Calculated properties

crystal & space group & case & functional & remark & result \\
\hline
HfRhGe & P31m & neutral Rh-on-Hf antisite, 27-atom cell, from the pure elements & HSE & doubtful: it includes the strain energy of another functional's geometry & defect formation enthalpy ΔH$_f$ 1.27 eV \\
BaCuBi & P-6m2 & neutral Bi vacancy, 24-atom cell, from the pure elements & AM05 & - & defect formation enthalpy ΔH$_f$ 3.06 eV \\
Y$_2$Mg$_6$Ca & P-31m & V$_\text{Ca}^{0}$ center, supercell of 54 atoms & GGA-PBEsol & - & DOS near E$_F$ (about ±0.4 eV) 0.815 states/eV per atom \\
Al$_3$YLa$_4$O$_{12}$ & P-1 & - & MACE-MPA-0 (machine-learned potential) & - & polycrystalline shear wave velocity 3.673 km s⁻¹; Debye characteristic temperature from elastic data 527.7 K \\
ZnTe & C222 & - & r²SCAN & - & median of the energy distribution of optical transitions 3.872 eV \\
Rb2KAs & P63/mmc & neutral F interstitial, 32-atom cell, from the pure elements & r²SCAN & - & defect formation enthalpy ΔH$_f$ -4.83 eV \\
SmRu2Ge2 & I4/mmm & - & r²SCAN & - & ΔE$_f$ -0.65 eV/atom \\
Zr2FePt9 & P4/mmm & Hf substituting for Zr, 1 in 4 & GGA-PBEsol & not the ground state & DOS near E$_F$ (about ±0.4 eV) 0.625 states/eV per atom; spin polarisation in the vicinity of the Fermi level -29.83 %; total spin moment per cell 9.713 μ_B; largest atomic spin magnetic moment 3.471 μ_B \\
Cu$_8$Ti & I4/mmm & Pt$_\text{Cu}$ center (next to 10 Cu and 2 Ti), 1-in-24 replacement & r²SCAN & - & unit-cell edge length a 7.755 Å; unit-cell edge length c 3.650 Å; average bond length at the dopant site (12 nearest neighbors) 2.617 Å; ΔV$_{atom}$/V$_{atom}$ 1.261 % \\
Zn$_6$Ag$_5$Au & C2/m & (100) surface, 6.8 Å thick layer & r²SCAN & - & average nearest-neighbor distance 2.727 Å; slab thickness d between the centres of the outermost atoms 4.727 Å; minimum atomic pair distance r$_{min}$ 2.716 Å \\
tetragonal antiperovskite Li$_2$HOCl & - & freestanding sheet, layer number N = 1 & r2SCAN+D3(BJ) & doubtful & valence band maximum below the vacuum level 8.94 eV \\
cubic dititanium carbide & - & - & rSCAN & - & DOS near E$_F$ (about ±0.4 eV) 0.492 states/eV per atom \\
K$_2$SBrCl$_5$ & I4mm & - & DD-r2SCANH & - & calculated band gap 3.59 eV \\
MoNaF$_6$ & Fm-3m & (001) surface, 4.2 Å thick layer & HSE & - & valence band maximum below the vacuum level 7.26 eV \\
InCa$_5$ & P4/mmm & Pb$_\text{In}$ center, 1-in-4 replacement & HSE & doubtful & substitutional energy -0.30 eV \\
Mg5Ni & P4/mmm & (110) surface, 8.8 Å film & r²SCAN & - & DOS near E$_F$ (about ±0.2 eV) 0.525 states/eV per atom \\